Calculated properties

formula & space group & case & method & remark & result \\
\hline
cubic Y$_{2}$O$_{3}$ & Ia$\bar{3}$, No. 206 & migration of the boron interstitial, path: the lowest for long-range travel, charge +3 & r2SCAN & a rival form or path lies close; not checked against measurements & migration barrier at a hydrostatic volume change of -1.5% 2.201 eV; migration barrier at a hydrostatic volume change of +1.5% 2.293 eV; migration barrier at -2% biaxial strain in the (001) plane in the most favourable orientation 2.080 eV; migration barrier at +2% biaxial strain in the (001) plane in the most favourable orientation 2.092 eV; migration barrier at -1% strain under uniaxial stress along [110] in the most favourable orientation 2.187 eV; migration barrier at +1% strain under uniaxial stress along [110] in the most favourable orientation 2.249 eV \\
Si0.5Ge0.5(100)-(2×1), with one Cl on each dimer atom & - & recoil ejection of GeCl from the surface, kick along the outward normal to the group GeCl as a whole, which has 1 Ge-Ge and 2 Ge-Si bonds to the surface and whose Ge lies 2.07 Å below the highest atom, 1.22 nm² cell at 0 K & r2SCAN & Bader's method divides the host's own bonds unreliably & Bader charge of the kicked Ge (before the kick) 0.31 e; mean Bader charge of the Ge bonded to it (before the kick) -0.11 e; mean Bader charge of the Si bonded to it (before the kick) 0.51 e \\
clean tungsten (110) surface & - & TiCl4 adsorbed, supercell area 1.13 nm², p$_{gas}$ = 10 Pa & transition-state theory on rev-vdW-DF2//r2SCAN+rVV10 & this method missed its lab check on desorption & log10 of the equilibrium fractional coverage by the intact molecule, ignoring reactions (250 °C) 0.0 \\
clean ruthenium (0001) surface & - & inhibitor layer of (dimethylamino)dimethyl(3,3,3-trifluoropropyl)silane (bound by SiMe2(C2H4CF3)(NMe2) → SiC7H15NF3* + ½ H2), lateral cell area: 1.57 nm² & r2SCAN+rVV10 & this method missed its lab check on layers' densities and losses & saturation coverage (until sites run out or further molecules gain over 1.3 eV less than the first) 1.9 molecules per nm² \\